r2SCAN meta-GGA gives Al5 Fe1 Ru6 (space group Cmmm, orthorhombic) a shear modulus of 126 GPa, a Young's modulus of 317 GPa, a Poisson ratio of 0.26, a density of 8.38 g/cm³, a hydrostatic bulk modulus of 224 GPa and a universal anisotropy index of 0.16.